Relaxed structures from a DFT study of interstitial W in GaAs (F-43m)

They can include metastable forms and reference structures, such as a clean host or a free molecule. Learned potentials proposed many of the starting structures, and made any amorphous part.

A periodic cell (As108Ga108W, charge +1, net moment 1 μB), relaxed in HSE06:
217
Lattice="0 0 -17.0037 17.0042 0 0 0 -17.0043 0" pbc="T T T"
Ga 16.979 -16.986 -16.978
Ga 14.166 -14.161 -17.001
Ga 5.664 -11.332 -17
Ga 2.835 -8.467 -16.999
Ga 8.511 -8.507 -17
Ga 5.685 -5.693 -16.979
Ga 14.202 -2.833 -16.996
Ga 2.94 -2.727 -16.995
Ga 11.34 -0.004 -17
Ga 16.842 -5.823 -16.848
As 1.375 -4.288 -15.653
As 1.414 -15.576 -15.586
As 7.084 -15.588 -15.585
As 12.75 -15.582 -15.588
As 4.251 -12.753 -15.587
As 9.91 -12.762 -15.584
As 15.586 -12.748 -15.586
As 1.421 -9.912 -15.597
As 7.089 -9.921 -15.588
As 12.73 -9.942 -15.579
As 4.267 -7.095 -15.577
As 9.924 -7.086 -15.586
As 7.096 -4.254 -15.587
As 12.759 -4.248 -15.595
As 9.919 -1.417 -15.587
As 15.575 -1.4 -15.577
As 15.477 -7.197 -15.476
As 4.287 -1.383 -15.536
Ga 2.811 -16.986 -14.15
Ga 14.157 -16.99 -14.158
Ga 5.667 -14.17 -14.169
Ga 11.331 -14.172 -14.167
Ga 17.002 -14.162 -14.165
Ga 2.836 -11.333 -14.173
Ga 8.5 -11.341 -14.167
Ga 14.166 -11.345 -14.165
Ga 5.682 -8.515 -14.158
Ga 11.328 -8.508 -14.164
Ga 2.835 -5.673 -14.206
Ga 8.511 -5.672 -14.166
Ga 11.339 -2.833 -14.172
Ga 16.995 -2.832 -14.204
Ga 8.503 -0.002 -14.169
Ga 0.018 -8.547 -14.125
Ga 14.125 -5.653 -14.125
Ga 5.688 -2.858 -14.15
As 9.917 -15.589 -12.751
As 15.587 -15.583 -12.751
As 7.082 -12.755 -12.751
As 1.418 -12.748 -12.754
As 4.251 -9.921 -12.752
As 1.421 -7.075 -12.761
As 7.089 -7.085 -12.751
As 4.237 -4.259 -12.763
As 9.924 -4.251 -12.754
As 15.595 -4.247 -12.76
As 1.408 -1.431 -12.763
As 12.751 -1.416 -12.752
As 4.251 -15.584 -12.749
As 12.749 -12.758 -12.749
As 9.913 -9.923 -12.749
As 15.58 -9.941 -12.731
As 12.73 -7.094 -12.73
As 7.089 -1.417 -12.749
Ga 2.833 -14.167 -11.336
Ga 8.501 -14.171 -11.335
Ga 14.168 -14.172 -11.331
Ga 0 -11.35 -11.322
Ga 5.667 -11.339 -11.334
Ga 11.333 -11.339 -11.333
Ga 2.836 -8.499 -11.34
Ga 8.5 -8.505 -11.331
Ga 14.166 -8.508 -11.328
Ga -0.001 -5.669 -11.339
Ga 5.664 -5.672 -11.341
Ga 11.322 -5.669 -11.322
Ga 2.833 -2.835 -11.34
Ga 8.507 -2.836 -11.335
Ga 14.173 -2.832 -11.34
Ga 5.668 0 -11.335
Ga 11.334 -0.001 -11.334
Ga 17 -0.004 -11.341
As 1.415 -15.588 -9.925
As 7.084 -15.587 -9.92
As 12.751 -15.589 -9.917
As 4.249 -12.753 -9.92
As 9.917 -12.755 -9.917
As 15.584 -12.761 -9.912
As 1.418 -9.918 -9.924
As 7.082 -9.921 -9.917
As 12.749 -9.923 -9.914
As 4.251 -7.086 -9.92
As 9.91 -7.088 -9.911
As 15.586 -7.086 -9.924
As 1.416 -4.251 -9.924
As 7.084 -4.253 -9.926
As 12.753 -4.25 -9.925
As 4.25 -1.418 -9.924
As 9.919 -1.418 -9.919
As 15.586 -1.417 -9.92
Ga 2.836 -17 -8.51
Ga 0.001 -14.173 -8.499
Ga 5.67 -14.167 -8.505
Ga 11.335 -14.171 -8.501
Ga 2.833 -11.337 -8.506
Ga 8.501 -11.337 -8.501
Ga 14.168 -11.341 -8.5
Ga 5.667 -8.503 -8.503
Ga 11.331 -8.505 -8.5
Ga 17.002 -8.507 -8.511
Ga 2.834 -5.667 -8.508
Ga 8.499 -5.668 -8.499
Ga 14.166 -5.671 -8.511
Ga 0.002 -2.834 -8.508
Ga 5.673 -2.832 -8.511
Ga 11.336 -2.835 -8.506
Ga 8.505 0.001 -8.505
Ga 14.17 -0.001 -8.503
As 4.249 -15.581 -7.091
As 9.919 -15.587 -7.085
As 15.585 -15.587 -7.085
As 7.084 -12.753 -7.085
As 12.751 -12.755 -7.083
As 1.415 -12.747 -7.084
As 4.251 -9.923 -7.089
As 9.917 -9.921 -7.083
As 15.587 -9.921 -7.09
As 1.414 -7.086 -7.097
As 7.084 -7.088 -7.084
As 12.75 -7.084 -7.09
As 9.924 -4.253 -7.085
As 15.586 -4.254 -7.097
As 4.253 -4.248 -7.093
As 1.42 -1.416 -7.092
As 7.09 -1.418 -7.091
As 12.749 -1.417 -7.089
Ga 0.016 -16.992 -5.68
Ga 5.686 -16.986 -5.687
Ga 2.836 -14.162 -5.672
Ga 8.505 -14.167 -5.67
Ga 14.17 -14.17 -5.667
Ga 5.668 -11.338 -5.668
Ga 11.334 -11.339 -5.667
Ga 17 -11.332 -5.664
Ga 2.811 -8.522 -5.687
Ga 8.503 -8.503 -5.667
Ga 14.157 -8.515 -5.683
Ga 5.68 -5.654 -5.68
Ga 11.34 -5.672 -5.664
Ga 16.978 -5.695 -5.687
Ga 14.151 -2.857 -5.687
Ga 2.862 -2.809 -5.68
Ga 8.51 -2.832 -5.673
Ga 11.335 0 -5.668
As 1.42 -15.58 -4.252
As 7.09 -15.582 -4.251
As 12.749 -15.584 -4.252
As 9.919 -12.753 -4.25
As 15.586 -12.753 -4.251
As 4.25 -12.748 -4.25
As 7.089 -9.924 -4.251
As 12.751 -9.921 -4.252
As 4.287 -7.136 -4.285
As 9.919 -7.086 -4.251
As 15.575 -7.095 -4.269
As 1.416 -4.253 -4.313
As 7.092 -4.248 -4.253
As 4.268 -1.399 -4.269
As 9.923 -1.418 -4.251
As 15.539 -1.383 -4.285
As 1.408 -9.909 -4.237
As 12.762 -4.259 -4.238
Ga 2.862 -16.993 -2.86
Ga 2.94 -5.677 -2.942
Ga 5.68 -2.806 -2.862
Ga 16.992 -2.733 -2.935
Ga 8.511 -16.999 -2.837
Ga 14.151 -16.986 -2.811
Ga 0.001 -14.165 -2.834
Ga 5.673 -14.162 -2.836
Ga 11.336 -14.166 -2.833
Ga 2.833 -11.332 -2.833
Ga 8.507 -11.337 -2.833
Ga 14.173 -11.333 -2.836
Ga 5.688 -8.523 -2.811
Ga 11.339 -8.5 -2.836
Ga 16.995 -8.468 -2.836
Ga 8.508 -5.667 -2.835
Ga 14.202 -5.677 -2.836
Ga 11.34 -2.835 -2.833
As 4.253 -15.579 -1.42
As 9.924 -15.587 -1.416
As 15.586 -15.576 -1.414
As 1.416 -12.749 -1.417
As 7.084 -12.747 -1.415
As 12.753 -12.748 -1.418
As 4.237 -9.909 -1.41
As 9.924 -9.919 -1.418
As 15.595 -9.912 -1.421
As 7.096 -7.086 -1.414
As 12.759 -7.077 -1.421
As 1.375 -7.02 -1.38
As 9.923 -4.251 -1.417
As 15.644 -4.292 -1.376
W 1.42 -4.243 -1.426
As 4.31 -4.25 -1.418
As 1.416 -1.356 -1.415
As 7.092 -1.415 -1.421
As 12.762 -1.431 -1.409
Ga 5.68 -16.993 -0.015
Ga 2.834 -14.164 -0.002
Ga 8.499 -14.174 -0.001
Ga 11.322 -11.351 0.001
Ga -0.001 -11.334 0.001
Ga 14.125 -8.547 -0.016
Ga 11.338 -5.669 0.001
Ga 8.508 -2.834 -0.002

A periodic cell (As108Ga108W), relaxed in HSE06:
217
Lattice="0 0 -17.0037 17.0042 0 0 0 -17.0043 0" pbc="T T T"
Ga 2.841 -8.488 -16.998
Ga 5.653 -5.674 -16.998
Ga 14.183 -2.827 -16.993
Ga 16.998 -0.013 -16.993
Ga 16.937 -5.733 -16.94
Ga 2.899 -2.766 -16.94
As 1.411 -15.585 -15.589
As 7.089 -15.584 -15.587
As 12.75 -15.584 -15.588
As 4.251 -12.755 -15.587
As 9.919 -12.753 -15.586
As 15.587 -12.75 -15.587
As 1.423 -9.92 -15.591
As 7.087 -9.921 -15.588
As 12.749 -9.923 -15.587
As 4.26 -7.093 -15.58
As 9.922 -7.085 -15.587
As 15.551 -7.122 -15.55
As 7.086 -4.257 -15.591
As 1.413 -4.248 -15.57
As 12.751 -4.245 -15.589
As 9.917 -1.417 -15.587
As 15.577 -1.406 -15.577
As 4.287 -1.381 -15.549
Ga 2.818 -16.991 -14.155
Ga 14.161 -16.995 -14.162
Ga 0 -14.168 -14.169
Ga 5.669 -14.17 -14.17
Ga 11.335 -14.169 -14.169
Ga 2.835 -11.338 -14.17
Ga 8.503 -11.337 -14.169
Ga 14.171 -11.337 -14.17
Ga 0.016 -8.516 -14.156
Ga 5.676 -8.509 -14.163
Ga 11.336 -8.502 -14.17
Ga 2.842 -5.675 -14.184
Ga 8.505 -5.669 -14.17
Ga 14.157 -5.652 -14.156
Ga 5.683 -2.851 -14.156
Ga 11.334 -2.834 -14.169
Ga 16.994 -2.824 -14.182
Ga 8.503 0 -14.169
As 9.919 -15.587 -12.753
As 15.587 -15.584 -12.75
As 1.418 -12.753 -12.752
As 7.086 -12.753 -12.753
As 12.753 -12.753 -12.753
As 4.251 -9.921 -12.752
As 9.919 -9.919 -12.753
As 1.423 -7.081 -12.752
As 7.087 -7.085 -12.752
As 4.248 -4.257 -12.752
As 9.919 -4.252 -12.752
As 15.59 -4.244 -12.752
As 1.41 -1.419 -12.751
As 12.751 -1.417 -12.751
As 4.252 -15.583 -12.749
As 15.587 -9.923 -12.749
As 12.749 -7.086 -12.749
As 7.089 -1.417 -12.749
Ga 2.834 -14.168 -11.334
Ga 8.503 -14.17 -11.336
Ga 14.17 -14.17 -11.335
Ga 0.001 -11.339 -11.333
Ga 5.669 -11.337 -11.336
Ga 11.336 -11.337 -11.336
Ga 2.835 -8.502 -11.334
Ga 8.503 -8.503 -11.336
Ga 14.171 -8.503 -11.336
Ga 0.001 -5.668 -11.338
Ga 5.669 -5.669 -11.334
Ga 11.334 -5.668 -11.334
Ga 2.834 -2.834 -11.337
Ga 8.505 -2.835 -11.334
Ga 14.17 -2.834 -11.333
Ga -0.001 0.001 -11.333
Ga 5.669 0 -11.335
Ga 11.336 0 -11.335
As 1.417 -15.586 -9.919
As 7.086 -15.587 -9.92
As 12.753 -15.587 -9.919
As 4.252 -12.753 -9.92
As 9.919 -12.753 -9.919
As 15.587 -12.754 -9.919
As 1.418 -9.92 -9.92
As 7.086 -9.919 -9.919
As 12.753 -9.92 -9.92
As 4.251 -7.086 -9.917
As 9.919 -7.086 -9.919
As 15.587 -7.086 -9.922
As 1.417 -4.251 -9.919
As 7.087 -4.252 -9.92
As 12.752 -4.251 -9.92
As 4.252 -1.417 -9.922
As 9.92 -1.416 -9.919
As 15.587 -1.417 -9.916
Ga 0.001 -14.169 -8.503
Ga 5.67 -14.169 -8.503
Ga 11.337 -14.171 -8.502
Ga 2.835 -11.338 -8.504
Ga 8.503 -11.337 -8.502
Ga 14.17 -11.338 -8.503
Ga 0 -8.504 -8.505
Ga 5.669 -8.503 -8.503
Ga 11.335 -8.503 -8.503
Ga 2.834 -5.668 -8.501
Ga 8.504 -5.668 -8.504
Ga 14.171 -5.669 -8.505
Ga 0.001 -2.835 -8.5
Ga 5.67 -2.834 -8.505
Ga 11.335 -2.835 -8.504
Ga 2.835 0 -8.505
Ga 8.504 0 -8.503
Ga 14.171 -0.001 -8.502
As 4.251 -15.584 -7.089
As 9.92 -15.587 -7.085
As 15.588 -15.585 -7.088
As 1.417 -12.753 -7.087
As 7.086 -12.753 -7.086
As 12.753 -12.754 -7.085
As 4.252 -9.923 -7.089
As 9.919 -9.92 -7.086
As 15.587 -9.922 -7.088
As 1.411 -7.084 -7.088
As 7.089 -7.086 -7.089
As 12.75 -7.085 -7.089
As 9.919 -4.251 -7.087
As 15.591 -4.259 -7.086
As 4.25 -4.245 -7.088
As 1.425 -1.421 -7.086
As 7.088 -1.417 -7.088
As 12.75 -1.418 -7.088
Ga 0.018 -16.992 -5.68
Ga 5.677 -16.995 -5.677
Ga 2.836 -14.168 -5.668
Ga 8.504 -14.17 -5.669
Ga 14.171 -14.171 -5.668
Ga -0.001 -11.34 -5.669
Ga 5.669 -11.337 -5.668
Ga 11.336 -11.338 -5.669
Ga 2.818 -8.517 -5.682
Ga 8.503 -8.503 -5.668
Ga 14.161 -8.511 -5.678
Ga 5.682 -5.653 -5.681
Ga 11.334 -5.67 -5.668
Ga 16.998 -5.679 -5.655
Ga 14.158 -2.852 -5.681
Ga 2.846 -2.827 -5.656
Ga 8.506 -2.834 -5.669
Ga 11.337 -0.001 -5.668
As 7.088 -15.584 -4.252
As 12.75 -15.584 -4.251
As 4.252 -12.751 -4.252
As 9.92 -12.753 -4.252
As 15.587 -12.756 -4.251
As 7.089 -9.923 -4.252
As 12.751 -9.922 -4.252
As 4.288 -7.123 -4.287
As 9.917 -7.086 -4.252
As 15.577 -7.095 -4.263
As 1.418 -4.251 -4.272
As 4.262 -1.406 -4.263
As 9.922 -1.417 -4.251
As 15.552 -1.382 -4.286
As 1.425 -15.586 -4.248
As 1.41 -9.922 -4.25
As 12.752 -4.259 -4.248
As 7.087 -4.244 -4.25
Ga 2.899 -5.733 -2.902
Ga 16.941 -2.77 -2.898
Ga 14.157 -16.991 -2.816
Ga 0.001 -14.173 -2.834
Ga 5.67 -14.168 -2.835
Ga 11.335 -14.169 -2.833
Ga 2.834 -11.335 -2.834
Ga 8.505 -11.339 -2.833
Ga 14.17 -11.339 -2.835
Ga 5.683 -8.517 -2.817
Ga 11.334 -8.504 -2.835
Ga 16.994 -8.491 -2.845
Ga 8.501 -5.668 -2.834
Ga 14.183 -5.679 -2.842
Ga 5.657 -2.824 -2.845
Ga 11.339 -2.835 -2.834
Ga 2.846 -0.012 -2.841
Ga 8.506 0.001 -2.835
As 4.25 -15.585 -1.423
As 9.919 -15.586 -1.417
As 15.591 -15.586 -1.41
As 1.417 -12.753 -1.418
As 7.087 -12.753 -1.417
As 12.752 -12.753 -1.417
As 4.248 -9.921 -1.411
As 9.919 -9.92 -1.417
As 15.59 -9.921 -1.424
As 1.412 -7.103 -1.421
As 7.086 -7.081 -1.411
As 12.751 -7.084 -1.423
As 9.919 -4.251 -1.418
As 15.567 -4.252 -1.417
W 1.414 -4.247 -1.422
As 4.269 -4.246 -1.422
As 1.418 -1.396 -1.418
As 7.087 -1.419 -1.424
As 12.752 -1.421 -1.41
Ga 5.682 -16.992 -0.016
Ga 2.834 -14.172 0
Ga 8.504 -14.169 0
Ga 14.171 -14.168 0.001
Ga 0.001 -11.335 -0.001
Ga 5.669 -11.339 0.001
Ga 11.334 -11.339 0
Ga 8.505 -8.502 0.001
Ga 14.157 -8.516 -0.016
Ga 11.338 -5.668 -0.001
Ga 8.501 -2.834 -0.001
Ga 11.334 0 0.001
